First-principles data

Rb2TiF5 (rubidium titanium fluoride) (P4/mmm), O_F center (2-fold site), 1/20 substitution by GAM -> density of states within about 0.4 eV of the Fermi level 0.304 states/eV per atom, spin polarisation near the Fermi level 98.88 %, net spin moment of the cell 3 μB, largest spin moment on one atom 0.859 μB
InGaSb2 (indium gallium antimonide) (Pmc2_1), (110) slab, 3.9 Å slab by GGA-PBEsol -> ionization potential 4.9 eV
Ra-Sn compound Ra2Sn (Fm-3m), (111) slab, 9.8 Å slab by HSE -> electron affinity 2.0 eV
Pd-Au-Cu-Sn compound PdAuCuSn2 (P3m1) by HSE (remark: doubtful: it includes the strain energy of another functional's geometry) -> formation energy -0.3 eV/atom
CrAlSe3 (chromium aluminum selenide) (Cmc2_1) by r²SCAN+rVV10 -> volume 22 Å³/atom
Ti-Ta compound TiTa (P4/nmm) by GGA-PBEsol -> volume 17 Å³/atom
BiAgSF2 (Cmcm), P_S center, 1/6 substitution by r²SCAN -> lattice constant a 3.852 Å, lattice constant b 13.99 Å, lattice constant c 7.295 Å, mean distance from the doped site to its 2 nearest neighbours 2.357 Å, change in volume per atom -0.306 %
La-Cu-Zn-Al compound La2CuZn4Al3 (P-4m2), neutral La_Zn center (site 3 of 3), 30 atoms per supercell by HSE12 -> density of states within about 0.4 eV of the Fermi level 0.329 states/eV per atom
Sc-Pd-Ga compound Sc4PdGa3 (P4/mmm), (110) slab, 9.4 Å slab by HSE -> calculated band gap 0.0 eV
RbTlI2 (rubidium thallium iodide) (R3m), (11-20) slab, 12.3 Å slab by GGA-PBEsol -> surface energy 0.2 J/m2
Cd4ZnSSe4 (R3m) by PET-MAD-S 1.6 (machine-learned potential) -> shear modulus (Hill average) 17.38 GPa, Young's modulus (Hill average) 46.93 GPa, elastic constant C11 78.38 GPa, elastic constant C12 39.37 GPa, elastic constant C13 36.04 GPa, elastic constant C33 91.38 GPa
Ba2In2O5 (barium indium oxide) (C2/c), Zn_In center, 1/8 substitution by r²SCAN -> net spin moment of the cell 1 μB, largest spin moment on one atom 0.485 μB
TaPd2Cu (I4/mmm), (100) surface, 5.8 Å film by r²SCAN -> work function 4.8 eV
Sn4Ge3 (tin germanide) (P1), neutral V_Ge center (site 5 of 6), 28 atoms per supercell by r²SCAN -> largest shift of a host atom 2.201 Å
SbS2 (C2/m) by r²SCAN+D3(BJ) -> volume 23 Å³/atom
Fe2Co2Ge (iron cobalt germanide) (R-3m) by v2-sregTM -> magnetic moment 1.6 μB/atom